First-principles data

According to GGA-PBEsol, Nb9Fe2Ru (space group C2/m) has a mean distance from Ru to its 8 nearest neighbours of 2.753 Å and a mean distance from Fe to its 8 nearest neighbours of 2.734 Å.